First-principles data

LaZr2Pd9 (space group P4/mmm); r2SCAN meta-GGA; plasma energy ħω_p 3.3 eV; vF,rms 0.78 ×10⁶ m/s; density of states at the Fermi level for both spins 0.12 per eV per atom; electron–phonon coupling constant λ 0.06; electron-phonon coupling parameter for transport 0.06; λtr-weighted median phonon energy 16 meV